rev-vdW-DF2 run on SiI2OCH3* → CH3O* + SiI2* on the Si-terminated HfSi(210) surface (b < c < a) finished: oxygen-silicon distance in the activated complex (bond being broken) = 2.66 Å, rigid-slab imaginary frequency at the first-order saddle point, given as a positive number = 142 cm^-1, Bader charge on the adsorbate in the transition state (net) = -0.94 e, zero-point vibrational energy correction to the forward reaction barrier = -0.04 eV